Computed values

Formula & Space group & Case & Method & Remark & Result \\
\hline
the reaction AlH2(CH3)* → AlH(CH3)* + H* on Al-terminated D023-ZrAl3(110) & - & - & rev-vdW-DF2 & this method puts whole depositions too far uphill & energy change of the surface reaction, each species adsorbed on its own 0.17 eV \\
a-InGaO (In:Ga = 1:1) & - & Ga atom (with a share of the trapped electrons; neighbours O at 1.89, 1.89, 2.02 and 2.16 Å; nearest metal In at 2.72 Å; 1.71 Å from the defect) at an O vacancy holding one H (charge -1; as H on metal; the missing O was bonded to 1 In and 3 Ga; nearest metals In at 1.5 Å, Ga at 1.7 Å, Ga at 2.1 Å, Ga at 2.7 Å and Ga at 3.0 Å) & r2SCAN & a learned potential made the glass; metals trap two of the electrons, and in HSE06 such forms are almost never as stable as charge +1; includes a lasting rearrangement of the glass & s-electron gain inside the atomic sphere vs. the same atom with no defect 0.07 \\
Al2SbAs & P-4m2 & Fe on Al's site, an ordered alloy, in the growth that favours it most, with chemical potentials relative to the elements of -0.1 eV for Fe and -0.48 eV for Al & r2SCAN+rVV10 with HSE06 band edges & the defect may not keep this charge in a larger cell; not checked against measurements & charge-state +1 formation energy (EF at the VB maximum) 1.49 eV \\
Nb_5 cluster on α-cristobalite SiO2(101) (2.4 OSiMe3/nm², 2.4 OH/nm²) & - & lowest-lying isomer found, unreacted with the support & rev-vdW-DF2 & the same calculation in r2SCAN+rVV10 missed its lab check; may include a change of the surface itself; an atom lies within the surface; rests on an intact structure that is metastable against reacting with the surface & E_f/atom, referenced to the bulk metal 2.83 eV; splitting energy into 3-atom + 2-atom adsorbed clusters 4.99 eV \\
m-HfO2 & - & defect pair of a Ta-for-Hf substitution and a Ba-for-Hf substitution (Ta_Hf–Ba_Hf), total spin moment of 1 μB in the +2 charge state and 0 μB in the +1 charge state & r2SCAN & one charge would lose its carrier to a band; the host itself traps this carrier about as well; this method missed its lab check & double donor level (+/2+) above Ev -0.08 eV; double donor level (+/2+) below Ec 4.66 eV \\
aqueous SiF3-NHSi(CH3)3 + HF + H3O⁺ reaction (Si–N cleavage, SiCN cluster model) & - & microsolvated by 3 additional H2O, c(preassociated etchant) = 1 mol/L, competing associative path, not the lowest path found & r2SCAN-D4/SMD//B3LYP-D4 & this method missed its lab check; rough, as a constrained structure stands in for a saddle; ωB97M-V's Si-N barriers are far below those from measured etch rates & Δ‡G at 25 °C (greatest increase from the reactants or any preceding local minimum) 80.2 kJ mol⁻¹ \\
the gas-phase protolysis WOF2I2 + HI → WOFI3 + HF & - & - & PW6B95-D3(BJ)//ωB97X-D3(BJ) & the same calculation in ωB97M-V missed its lab check on transition metals' reaction enthalpies & heat of reaction ΔH at 298 K 29.1 kJ mol⁻¹ \\
reaction Rh(acac)3* → Rh(acac)2* + acac* on Rh(111) predosed with 5.7 CO per nm² & - & 1.57 nm² cell, acac: acetylacetonate & harmonic transition-state theory on r2SCAN+rVV10//rev-vdW-DF2 & the same calculation in rev-vdW-DF2 missed its lab check on clean surfaces' barriers; the saddle has no imaginary mode on a rigid slab; DFT didn't follow the whole path; the slab's lower magnetic state isn't used; may be too fast, as any rise to the separated fragments isn't counted & log10 of the rate constant of the forward reaction in s⁻¹ at 200 °C -2.4; log10 of the rate constant of the forward reaction in s⁻¹ at 300 °C 0.3; log10 of the rate constant of the forward reaction in s⁻¹ at 400 °C 2.3 \\
O interstitial in amorphous In-Ga-Zn-O (In:Ga:Zn = 1:1:4) & - & where, in charge state 0, a peroxide bond joins an O lying 2.00 Å from Zn and 2.20 Å from In to an O lying 1.97 and 1.99 Å from two Zn atoms & HSE06 & a learned potential made the glass; not checked against measurements, and a related check on crystals missed; a single hole may be bound too weakly; one site in one model; includes a lasting rearrangement of the glass; a lower form of another sort isn't counted & acceptor level (-/0) below Ec 0.60 eV; double acceptor level (2-/-) below Ec 1.32 eV; acceptor ionization energy (-/0) 1.80 eV; double acceptor level (2-/-) above Ev 1.07 eV \\
rutile GeO2 & No. 136 & defect pair of a Si-for-Ge substitution and a Ga-for-Ge substitution (Si_Ge–Ga_Ge), charge +1, spin 1, about Cs symmetry, nucleus: Si with 6 O at 1.73 to 1.85 Å, part of the defect, 4.62 Å from the atom with the most spin & DD-PBE0 on HSE06 geometries & - & spin density integrated over the atom's Voronoi cell -0.011 electrons \\
(N2)_i in a-InGaO (In:Ga = 2:1) & - & - & HSE06 (relaxed in HSE06) & a learned potential made the glass; not checked against measurements; a lower hop is often missed; one hop doesn't show how mobile it is & standard deviation of the lowest single-hop N2 migration barrier over void-adjacent sites in charge state 0 0.62 eV \\
wurtzite ZnO & - & defect pair of a S-for-O substitution and a N-for-O substitution (S_O–N_O), charge 0, spin 1/2, about Cs symmetry, nucleus: N with 4 Zn at 1.97 to 1.98 Å, part of the defect and with the most spin & r2SCAN on HSE06 geometries & - & ¹⁴N nuclear quadrupole coupling constant 4.22 MHz; spin density integrated over the atom's Voronoi cell 0.606 electrons \\